Zn4Cu2La(101) in I4/mmm, tetragonal, 12.1 Å thick film by HSEsol -> calculated E_gap 0.00 eV
AgGeTaO5 in C2/c by PBEsol -> calculated maximum gap around the Fermi energy 2.048 eV, calculated energy gap between occupied and unoccupied states 2.048 eV
Mg3SSe2(010) in Cc, monoclinic, 12.4 Å thick film by r²SCAN+rVV10 -> electron affinity 3.02 eV
MgAgAs-type PtTiGe, Cr dopant on a Ge site, 1 out of 8 by optB88-vdW -> net spin magnetization integrated over the cell 2 Bohr magnetons, maximum site-projected spin moment 2.773 Bohr magnetons
AuGa2Se4 in P-42m, Ge substituting for Ga, 1 in 8 by TM -> density of states N(E) averaged over approximately EF ± 0.4 eV 0.432 states/eV per atom
In2Ba3Ge2(100) in Immm, orthorhombic, 6.7 Å thick film by WC -> density of states N(E) averaged over approximately EF ± 0.2 eV 0.676 states/eV per atom
Ni2Pt5Co2Fe in P2/m, monoclinic by r2SCAN -> mean atomic volume 13.4 A^3/atom
In3GaTe3Se, sheet by PBEsol+D3(BJ) (remark: doubtful: it includes the strain energy of another functional's geometry) -> enthalpy of mixing from the two-dimensional end members In3GaSe4 and In3GaTe4 of the same structure type 20.73 meV/atom
ZnCd5Se5Te in P1, triclinic, Cl dopant on a Se site (site 2 of 5), 1 out of 10 by LAK (remark: doubtful: it includes the strain energy of another functional's geometry) -> substitution energy E_sub 0.50 eV
Sn2Ni3Sb2 in Cm, monoclinic by PBEsol -> Debye temperature (elastic) 306.0 K
Mg2SrAs2(11-20) in P-3m1, trigonal, 17.6 Å thick film by r2SCAN -> IP 4.42 eV
Sn3In3SrBa2H3 in R3, rhombohedral by r2SCAN (remark: doubtful) -> me* 0.05 mₑ
Rh5Pd3Mo in Imm2, orthorhombic by HSE06 (remark: doubtful: it includes the strain energy of another functional's geometry) -> ΔEf -0.10 eV/atom
Al2ZnBa2 in Immm, orthorhombic by HISS+SOC -> density of states N(E) averaged over approximately EF ± 0.2 eV 0.693 states/eV per atom
Pd3Se in Cmcm, (100) surface, 7.7 Å film by PET-OMat-S (machine-learned potential) -> specific surface energy 1.16 J m-2
InZnNiPd(110) in F-43m, cubic, 4.3 Å thick film by r2SCAN -> work function φ 4.44 eV
hexagonal dilithium peroxide, Sc dopant on a Li site (site 1 of 2), 1 out of 16 by TASK -> net spin magnetization integrated over the cell 2 Bohr magnetons, maximum site-projected spin moment 0.619 Bohr magnetons
AgAu4Nb(110) in P4/mmm, tetragonal, 6.1 Å thick film by MACE-MPA-0 (machine-learned potential) -> specific surface energy 1.16 J m-2
wurtzite InN in P63mc, W substituting for In, 1 in 18 by PBEsol -> substitution energy E_sub 0.67 eV
AlGaBAs3(010) in Cm, monoclinic, 9.4 Å thick film by WC -> IP 4.99 eV
Ni5MgP2(010) in Immm, orthorhombic, 9.6 Å thick film by BEEF-vdW -> calculated E_gap 0.00 eV
tetragonal barium dioxide, Hf dopant on a Ba site, 1 out of 16 by AM05 (remark: doubtful: the cells may differ in a second way, such as a distortion that only some of them made, so their differences needn't come from the stated change) -> net spin magnetization integrated over the cell 2 Bohr magnetons, maximum site-projected spin moment 0.445 Bohr magnetons
ZnAuYLa(110) in P4mm, tetragonal, 7.7 Å thick film by vdW-DF-C09 -> work function φ 2.58 eV
Ni14MnTa in P4/mmm, tetragonal, neutral N interstitial, 32 atoms/cell by r2SCAN -> density of states N(E) averaged over approximately EF ± 0.4 eV 0.965 states/eV per atom, spin polarisation in the vicinity of the Fermi level -54.80 %, net spin magnetization integrated over the cell 19.78 Bohr magnetons, maximum site-projected spin moment 3.616 Bohr magnetons
AlAu2Ti(110) in P4/mmm, tetragonal, 6.5 Å thick film by MS0 -> calculated E_gap 0.00 eV
Cs3MnH5 in I4/mcm, Ba substituting for Cs (8-fold site), 1 in 12 by HSE06 -> unit-cell parameter a 8.391 angstrom, c 12.40 angstrom, ⟨d⟩ from the doped site to its 8 NNs 2.834 angstrom, relative change in mean atomic volume -2.038 %
MoWTa6 in I4/mmm, tetragonal, neutral antisite W on the Mo sublattice, 32-atom host supercell, chemical potentials taken from the elemental phases by PBEsol -> defect formation energy 0.20 eV
SnAl2Co8Mn4Si in C2/m, monoclinic by PBEsol -> compression modulus 216 GPa
HfTi2V2N5 in I4/mmm, W substituting for Hf, 1 in 5 by PBEsol (remark: doubtful: the cells may differ in a second way, such as a distortion that only some of them made, so their differences needn't come from the stated change) -> density of states N(E) averaged over approximately EF ± 0.4 eV 0.494 states/eV per atom
AlFeNi2C in P4/mmm by PBEsol -> density of states N(E) averaged over approximately EF ± 0.4 eV 0.542 states/eV per atom, spin polarisation in the vicinity of the Fermi level 11.73 %, polycrystalline shear modulus in the Voigt-Reuss-Hill approximation 96.82 GPa, Young's modulus E in the Hill approximation 252.8 GPa, elastic constant C11 428.8 GPa, elastic constant C12 132.7 GPa
Ga5AlN3P3 in Cm, neutral Ga vacancy (next to 4 P), 36-atom cell, from the pure elements by PBEsol -> defect formation energy 2.22 eV
dimagnesium germanide in P-62m, hexagonal by MACE-MPA-0 (machine-learned potential) -> mean atomic volume 20.0 A^3/atom